Calculated properties

free-standing (110) slab of tetragonal (P42/nmc) ZrO2 with 6 cation layers, reference cell for hkl: 3.6 × 3.6 × 5.2 Å, adsorbate loading per face: 1 H2O per 26 Å² by r2SCAN on r2SCAN+rVV10 geometries (remark: not checked against measurements; it may have no barrier to the lower form; sensitive to the arrangement of H; only metastable) -> magnitude of the difference between its faces' vacuum levels 0.09 eV